Simulation summary

MgZnO2 (space group R3m), +1.6% biaxial strain in the (0001) plane, other dimensions held
functional: DFT (PBEsol)
lowest zone-centre optic mode frequency (negative when imaginary): 121.2 cm-1
average ε$_{∞}$: 3.937

vacancy-ordered double perovskite Cs2TeCl6 (space group Fm-3m), at 2 GPa
functional: DFT (PBEsol)
static dielectric constant: 6.9

MgCdZn$_{4}$O$_{6}$ (space group No. 10)
functional: r2SCAN meta-GGA
effective mass of electrons: 0.22 m_0

Ru$_{4}$CSi$_{3}$ (space group No. 146)
functional: LAK
remark: doubtful: the gap is so narrow that the bands may be crossed or inverted
calculated lowest direct band-gap energy E$_{dir}$: 0.226 eV

HgBiS$_{2}$ (space group No. 156)
functional: r2SCAN meta-GGA
mean density of states in a window of roughly ±0.2 eV centred on E$_{F}$: 0.412 states/eV per atom
⟨v$_{F}$⟩: 4.403 10⁵ m/s

Pd$_{2}$BiSb (space group No. 187)
functional: DFT (PBEsol)
average volume per atom: 21.2 Å³ per atom

CdHg2 (space group P6/mmm)
functional: WC
remark: doubtful
mean density of states in a window of roughly ±0.2 eV centred on E$_{F}$: 0.331 states/eV per atom
⟨v$_{F}$⟩: 10.98 10⁵ m/s

AgCuN (space group No. 194), initial space group P63/mmc
functional: RPBE
mean density of states in a window of roughly ±0.2 eV centred on E$_{F}$: 0.613 states/eV per atom